DFT results

Crystal; Symmetry; Case; Functional; Remark; Result; experiment
CoNi4Si10 (cobalt nickel silicide); Immm, No. 71; -; r2SCAN meta-GGA; -; DOS within ~0.4 eV of E_F 0.182 states/eV per atom; -
Ta2W2Se5Te3; P3m1, No. 156; +3% (0001) biaxial strain; rev-vdW-DF2; doubtful: the average over energy may be far from the value at the Fermi level itself, and can even change the other way; DOS within ~0.4 eV of E_F 0.388 states/eV per atom; -
HfTi2MoO8 (hafnium titanium molybdenum oxide); Imm2, No. 44; -; DFT (PBEsol); -; "DOS within ~0.4 eV of E_F 0.320 states/eV per atom; degree of spin polarisation around E_F 58.34 %; largest on-site spin moment 1.341 Bohr magnetons"; -
Co2Ni3Si10 (cobalt nickel silicide); Immm, No. 71; uniaxial strain ε = -1.5% along [100]; r2SCAN meta-GGA; doubtful: the average over energy may be far from the value at the Fermi level itself, and can even change the other way; DOS within ~0.4 eV of E_F 0.144 states/eV per atom; -
Ni5Ge3 (nickel germanide); C2/c, No. 15; -; DFT (PBE); -; DOS within ~0.4 eV of E_F 0.528 states/eV per atom; -
LiAlTaP3; Ama2; -; DFT-LDA; -; DOS within ~0.4 eV of E_F 0.301 states/eV per atom; -
L12 AlPt3; -; -; SCAN; -; DOS within ~0.4 eV of E_F 0.487 states/eV per atom; -
L12 Fe3Al; -; opposite spins on successive (111) layers; DFT-LDA; -; "DOS within ~0.4 eV of E_F 1.200 states/eV per atom; largest on-site spin moment 1.803 Bohr magnetons"; Fe3Al (Fm-3m): ordered moment = 1.46 μB (for Fe, Fe II site, average)